reaction dmap* → CH3N(CH3)CHCH(CH3)O* + H* on Si-terminated NiSi2(111), dmap: 1-dimethylamino-2-propoxide by harmonic transition-state theory on rev-vdW-DF2 (remark: this method missed its lab check on barriers; the barrier may be too low, as DFT didn't follow the whole path) → log10 of the forward rate constant in s⁻¹ at 200 °C 1.0, log10 of the forward rate constant in s⁻¹ at 300 °C 3.3, log10 of the forward rate constant in s⁻¹ at 400 °C 5.0, log10 of the reverse rate coefficient in s⁻¹ per surface site at 300 °C, for unit coverages of the reacting species 6.6
the reaction cyclo[CH2CH2CH2CHCH]* → cyclo[CH2CH2CHCHCH]* + H* on Ir(211) by harmonic transition-state theory on rev-vdW-DF2 (remark: this method missed its lab check on barriers) → log10 of the forward rate constant in s⁻¹ at 200 °C 11.5, log10 of the forward rate constant in s⁻¹ at 300 °C 11.8, log10 of the forward rate constant in s⁻¹ at 400 °C 12.1, log10 of the reverse rate coefficient in s⁻¹ per surface site at 300 °C, for unit coverages of the reacting species 4.8, common logarithm of the reaction probability per molecule striking the surface from the gas at 300 °C 0.0
CHCHCCH* → CHCCH* + CH* on the Si-terminated (101̄1) surface of hexagonal MoSi₂ by harmonic transition-state theory on r2SCAN+rVV10//rev-vdW-DF2 (remark: the same calculation in rev-vdW-DF2 missed its lab check on barriers) → log10 of the forward rate constant in s⁻¹ at 200 °C -3.1, log10 of the forward rate constant in s⁻¹ at 300 °C -0.2, log10 of the forward rate constant in s⁻¹ at 400 °C 1.8, log10 of the reverse rate coefficient in s⁻¹ per surface site at 300 °C, for unit coverages of the reacting species -0.8
reaction CN* → C* + N* on Ru/Si-terminated CsCl-type RuSi(110) by harmonic transition-state theory on RPBE//rev-vdW-DF2 → log10 of the forward rate constant in s⁻¹ at 200 °C -15.7, log10 of the forward rate constant in s⁻¹ at 300 °C -10.9, log10 of the forward rate constant in s⁻¹ at 400 °C -7.5, log10 of the reverse rate coefficient in s⁻¹ per surface site at 300 °C, for unit coverages of the reacting species -1.9
the reaction CH3N(CH3)CH2CHN(CH2)CH3* → CH3N(CH3)CH2CHN(CH)CH3* + H* on Al/Co-terminated CoAl(110) by harmonic transition-state theory on r2SCAN+rVV10//rev-vdW-DF2 (remark: the same calculation in rev-vdW-DF2 missed its lab check on barriers; the slab's lower magnetic state isn't used) → log10 of the forward rate constant in s⁻¹ at 200 °C 10.5, log10 of the forward rate constant in s⁻¹ at 300 °C 11.1, log10 of the forward rate constant in s⁻¹ at 400 °C 11.5, log10 of the reverse rate coefficient in s⁻¹ per surface site at 300 °C, for unit coverages of the reacting species 4.2
cleavage of hydrogen from surface-bound Ti(C₂H₅)Cl₃, with Ti(C₂H₄)Cl₃ and H both staying adsorbed, on Al₃Ti(110) terminated by aluminum by harmonic transition-state theory on rev-vdW-DF2 (remark: this method missed its lab check on barriers; the program warned about an electronic state; further bonds break past the saddle) → log10 of the forward rate constant in s⁻¹ at 200 °C 4.5, log10 of the forward rate constant in s⁻¹ at 300 °C 6.0, log10 of the forward rate constant in s⁻¹ at 400 °C 7.1, log10 of the reverse rate coefficient in s⁻¹ per surface site at 300 °C, for unit coverages of the reacting species 8.6
dissociation of adsorbed cyclo[C(CH₂CH₃)CH₂CH₂CH₂CH₂CH] into cyclo[C(CH₂CH₃)CH₂CH₂CH₂CHCH]* and H* on Mo(111) by harmonic transition-state theory on r2SCAN+rVV10//rev-vdW-DF2 (remark: the same calculation in rev-vdW-DF2 missed its lab check on barriers) → log10 of the forward rate constant in s⁻¹ at 200 °C 12.2, log10 of the forward rate constant in s⁻¹ at 300 °C 12.3, log10 of the forward rate constant in s⁻¹ at 400 °C 12.4, log10 of the reverse rate coefficient in s⁻¹ per surface site at 300 °C, for unit coverages of the reacting species 6.4, common logarithm of the reaction probability per molecule striking the surface from the gas at 300 °C 0.0
the reaction CH3C(C)O* → CH3CC* + O* on Si-terminated MnP-type RhSi(011) (axes b < a < c) by harmonic transition-state theory on rev-vdW-DF2 (remark: this method missed its lab check on barriers) → log10 of the forward rate constant in s⁻¹ at 200 °C -2.3, log10 of the forward rate constant in s⁻¹ at 300 °C 0.6, log10 of the forward rate constant in s⁻¹ at 400 °C 2.6, log10 of the reverse rate coefficient in s⁻¹ per surface site at 300 °C, for unit coverages of the reacting species 6.1